First-principles data

crystal, space group, method, result
SrMgIn, C2/m, r2SCAN meta-GGA, "electrons per atom (filled shells, In 5s) 1.5; band centre from the Fermi level (filled shells, In 5s) -5.39 eV; electrons per atom (filled shells, In 5p) 3.3; band centre from the Fermi level (filled shells, In 5p) -1.53 eV"
ZnMn2Se4, Fd-3m, HSE06 hybrid DFT, computed gap of one spin 1.67 eV
monoclinic Ca2PdP3, "P21/c, #14", r2SCAN meta-GGA, states at the Fermi level per eV per atom of its element (Ca 3d) 0.20; states at the Fermi level per eV per atom of its element (Pd 4d) 0.31; states at the Fermi level per eV per atom of its element (P 3p) 0.40
LaAuAl5, P4/mmm, r2SCAN meta-GGA, unscreened plasma energy of free electrons 5.07 eV; least unscreened plasma energy over polarisations 3.42 eV; lowest plasmon 14.35 eV; sunlight absorbed by an opaque piece 37 %; daylight through a 10 nm film 18 %; width of hyperbolic range 0.00 eV
CdPoI, C2/m, r²SCAN+rVV10 shifted to the HSE06 gap, refractive index at long wavelengths 2.67; electronic permittivity 7.14; refractive index at 589 nm 3.08; birefringence at long wavelengths 0.468; birefringence at 589 nm 0.742; onset of direct absorption at 1 per μm 1.50 eV
orthorhombic La4Ir3Pd, "Pmm2, #25", r2SCAN meta-GGA, bulk modulus 90 GPa
triclinic SrCaSn2Cl8, "P-1, #2", r²SCAN+rVV10, volume 29 Å³ per atom
trigonal LiRaGaF6, "P312, #149", r²SCAN + spin-orbit coupling, valence spin splitting 34 meV; conduction spin splitting 0.00 meV
rhombohedral Rb4KCuSb2, "R-3m, #166", r²SCAN+rVV10, energy above hull 25 meV/atom; cohesive energy 2.20 eV/atom; density 3.72 g/cm³; formation energy with spin-orbit coupling -0.451 eV/atom
orthorhombic SrLaAuO3, "Cmcm, #63", r2SCAN meta-GGA, distance to the next valence band 0.07 eV
Cu2P8Se3Br2, Pbcm, r²SCAN+rVV10, mean Bader charge (Cu) 0.44 e; mean Bader charge (P) 0.10 e; mean Bader charge (Se) -0.19 e; mean Bader charge (Br) -0.56 e
NiAs-type FeN, -, r2SCAN meta-GGA, states at the Fermi level per eV per atom of its element (Fe 3d) 0.38; states at the Fermi level per eV per atom of its element (N 2p) 0.13
monoclinic Ba3U2NpO9, "C2/m, #12", r²SCAN+U, distance to the next valence band of its spin 0.17 eV
rhombohedral Sr3LaNb3O12, "R3, #146", r2SCAN meta-GGA, distance to the next valence band 0.03 eV
rhombohedral AuSn2Sb, "R3m, #160", r²SCAN+rVV10, interband ε2 (0.5 eV) 77; interband ε2 (0.75 eV) 94; interband ε2 (1 eV) 57; interband ε2 (1.25 eV) 42; interband ε2 (1.5 eV) 36; interband ε2 (2 eV) 23
rhombohedral Sr3Al2(SeO3)6, "R-3c, #167", r2SCAN meta-GGA, electron mass (in the ab plane) 1.4 m_e; electron mass (along c) 2.4 m_e